Compound & Symmetry & Method & Static dielectric constant κ \\
\hline
Na3CaFe2(PO4)3 & R-3c & r²SCAN+U, with HSE06's ε∞ & 10 \\
Li5Sc4TiIr4TlSn5 & I-4 & r²SCANh & 29 \\
monoclinic GeO$_{4}$Ti & P2$_{1}$/c & r²SCAN & 131 \\
Ba13La2Ti16O48 & R3m & r²SCAN & 64 \\
LiZnBS3 & Cc & r²SCAN & 8 \\
rhombohedral Br$_{3}$Cl$_{3}$Na$_{2}$Sn$_{2}$ & R3 & r²SCAN+rVV10 & 12 \\
tetragonal Hf$_{2}$O$_{6}$Zr & I4/m & r²SCAN0 & 13 \\
orthorhombic Ba$_{3}$IrO$_{9}$Sc$_{2}$ & Immm & r²SCAN, with PBEsol+U's ε∞ & 33 \\
MgCd3Si4P8 & P1 & HSEsol & 11 \\
NaCa2AlSe4 & Pmn21 & r²SCAN & 11 \\
LaYGa2O6 & R3 & r²SCAN & 24 \\
orthorhombic MgO$_{2}$Zn & Pmc2$_{1}$ & r²SCAN & 7 \\
trigonal Mo$_{6}$N$_{12}$TiZn$_{4}$ & P312 & r²SCANh & 31 \\
monoclinic KMo$_{2}$NaO$_{4}$ & C2/m & PBEsol+U & 10 \\
trigonal AlGa$_{2}$LaN$_{4}$ & P3$_{1}$21 & r²SCAN & 16 \\
trigonal SSeW & P31m & r²SCAN+rVV10 & 21 \\
hexagonal MoN$_{2}$Zn & P6$_{3}$/mmc & r²SCANh & 34 \\
Cs2KBa2W2O8(AsO4) & P-1 & r²SCAN0 & 8 \\
rhombohedral HfO$_{6}$Pb$_{2}$Ti & R3m & HSE06 & 162 \\
tetragonal As$_{12}$HgSi$_{6}$Zn$_{5}$ & I-4 & r²SCANh & 13 \\
orthorhombic Nb$_{2}$O$_{4}$Sr & Pbcm & r²SCANh & 12 \\
orthorhombic GdNaO$_{6}$Ti$_{2}$ & Cmc2$_{1}$ & r²SCAN, with HSE06's ε∞ & 45 \\
orthorhombic Ag$_{2}$AuNa$_{3}$S$_{3}$ & Fddd & r²SCANh & 7 \\
Lu2W3O12 & Pm & r²SCAN & 5 \\
monoclinic Br$_{5}$IZn$_{2}$ & C2 & r²SCANh & 6 \\
Fe2TiO5 & Cmc21 & r²SCAN+U, with HSE06's ε∞ & 20 \\
Gd2CuTiO6 & Pmc21 & r²SCAN+U, with HSE06's ε∞ & 16 \\
rhombohedral BiFeNaNbO$_{6}$ & R3 & r²SCAN+U, with HSE06's ε∞ & 30 \\
rhombohedral BiInSe$_{4}$Tl$_{2}$ & R-3m & r²SCAN & 57 \\
monoclinic In$_{3}$KMg$_{3}$Na$_{2}$Pb$_{3}$Se$_{12}$ & P2/m & r²SCAN & 34 \\
triclinic Bi$_{8}$O$_{28}$Ti$_{5}$Zr$_{3}$ & P1 & r²SCANh & 47 \\
CaScTaNbO3N3 & R3 & HSE06 & 72 \\